formula  space group  theory  net moment [μB/atom]
ferruccite (NaBF<sub>4</sub>)  Cmcm  r2SCAN  0.00